First-principles data

[rev-vdW-DF2] CH_ad → Cad + H_ad on the (111) surface of Mo (remark: not checked against measurements): reaction energy for separately adsorbed reactants and products = 0.03 eV
[optB88-vdW//r²SCAN+rVV10] amorphous Al2O3 with 7.2 OH per nm², reaction Mo(C6H6)2 → Mo(C6H6)* + C6H6 at a full inhibitor layer of acetic acid (bound by AcOH + OH* → C2H3O2* + H2O; 5.4 per nm²), less one molecule per cell,, 1.11 nm² cell (remark: not checked against measurements; a lower path may exist; an unconfirmed saddle; one patch of a glass that a learned potential made; the reference layer relaxed to a lower form; the slab has a lower form): activation barrier relative to the adsorbed state = 1.63 eV
[RPBE//r²SCAN+rVV10] H-covered Si(001)-2×1, with one C atom just under the site, reaction PH3(g) + H* → PH2* + H2(g) (exchange with a surface group; the two bonds swap partners) at a surface Si atom, 2.36 nm² cell (remark: not checked against measurements): Ea from the adsorbed state = 2.16 eV, apparent barrier referenced to separated reactants = 2.30 eV, reverse reaction barrier relative to the adsorbed product state = 2.24 eV, energetic span of the reaction path, desorption included (largest rise from any state to a later one) = 2.30 eV
[HISS] (O2)_i in amorphous In–Ga–Zn–O (In:Ga:Zn = 5:1:3), averaged over void-adjacent sites (remark: a learned potential made the glass; not checked against measurements, and a related check on crystals missed): transition level ε(−/0) measured down from the CBM = 0.96 eV, transition level ε(2−/−) measured down from the CBM = 0.54 eV
[PBEsol ΔSCF on r²SCAN+rVV10 geometries] pristine Co(0001), C atom (in C4H9S; bonded to 2 H and 2 C; one of 2 alike) of reacted BuSH (split into C4H9S (on Co) and H (on Co)), adsorbed at an areal density of 1.19/nm² (remark: its lab check passed, but had no case like this; other products may be lower; the hole is probably overscreened in this small cell): EB(C 1s) (EF = 0, calibrated to one experimental line) = 284.59 eV
[DFT (r2SCAN)] cubic titanium mononitride (TiN) (Fm-3m, #225), uniaxial tension along [111] superimposed on a constant hydrostatic pressure of 8 GPa, other stress components relaxed, stress and strain relative to the hydrostatic state (remark: past the first instability in r2SCAN): minimum phonon frequency over q-points commensurate with a small supercell at a tensile strain of 20% (excluding acoustic modes at Γ, imaginary given as negative) = -2.42 THz, minimum phonon frequency over q-points commensurate with a small supercell at a tensile strain of 22.5% (excluding acoustic modes at Γ, imaginary given as negative) = -3.47 THz, minimum phonon frequency over q-points commensurate with a small supercell at a tensile strain of 25% (excluding acoustic modes at Γ, imaginary given as negative) = -5.67 THz, minimum phonon frequency over q-points commensurate with a small supercell at a tensile strain of 37.5% (excluding acoustic modes at Γ, imaginary given as negative) = -13.29 THz
[PBEsol on HSE06 geometries] monoclinic hafnia, Si-for-Hf substitution complexed with a native O interstitial (Si_Hf–O_i), charge -1, spin 1/2, about C1 symmetry, nucleus: Si with 4 O at 1.63 to 1.66 Å, part of the defect, 3.09 Å from the atom with the most spin (remark: this charge is never the stable one): net spin within the atom's Voronoi cell = 0.015 electrons
[r²SCAN ΔSCF on r²SCAN+rVV10 geometries] silanol-terminated SiO2 (α-cristobalite, (101) face) with 4.9 single ≡Si–OH sites per nm², Al atom (in C3H9Al; bonded to 3 C, and to O of the surface) of the adsorbed product of the step O-SiMe3* + Al2Me6 → O-Al2Me5* + SiMe4 (earlier: SiMe3(NMe2) binds at O-H and loses NMe2 as HNMe2), adsorbed at an areal density of 0.61/nm² (remark: its lab check passed, but had no case like this; its calibration, in a metal, may not carry over; the product may have lower forms): EB(Al 2p3/2) (adsorbate-free surface E_vac = 0, calibrated to one experimental line) = 78.84 eV